compound; space group; functional; interband ε2 at 0.5 eV; interband ε2 at 0.75 eV; interband ε2 at 1 eV; interband ε2 at 1.25 eV; interband ε2 at 1.5 eV; interband ε2 at 2 eV
hexagonal Sc6CuSb2; P-62m, hexagonal; r2SCAN meta-GGA; 25; 22; 25; 26; 20; 12